First-principles data

Zr₅Al₂C₃ in R3̄m, rhombohedral was studied in DFT-r2SCAN, where its formation energy from the elements equals -0.81 eV/atom.

Within DFT-PBEsol, NaCu₄O₅ in I4/m, tetragonal is found to have a formation energy from the elements of -0.66 eV/atom.

Within DFT-r2SCAN, Ge₃Mo₄N₃ in P6₃/mcm, hexagonal is found to have a formation energy from the elements of -0.13 eV/atom.

Within DFT-r2SCAN, 1T-vanadium diselenide is found to have a formation energy from the elements of -0.84 eV/atom.

Within DFT-r2SCAN, PdTi8As4Te8 in R3m is found to have a formation energy from the elements of -0.84 eV/atom.

LiPdAl₂ in Fm3̄m, cubic was studied in DFT-r2SCAN, where its formation energy from the elements equals -0.65 eV/atom.

Ni3GaSi5 in P3m1 was studied in DFT-r2SCAN, where its formation energy from the elements equals -0.37 eV/atom.

Within r²SCAN+rVV10, Mg2ZnTe3 in C2/m is found to have a formation energy from the elements of -0.78 eV/atom.